First-principles data

r2SCAN+rVV10 predicts that the band of the bend of OH bonded to Si (mixed with the Si-O stretch of OH bonded to Si; motion of the slab's own bonds; the lower in wavenumber of 2 such; one mode per cell) at the reacting site before the step O-MoCl4* + H2O → O-MoCl3(OH)* + HCl (earlier: MoCl5 binds at O-H and loses Cl as HCl) on α-cristobalite SiO2(101) slab bearing 4.9 single silanols (≡Si-OH) per square nanometer of surface (1.6 nm² cell) has a band composition (share of the assigned motion) of 41 %.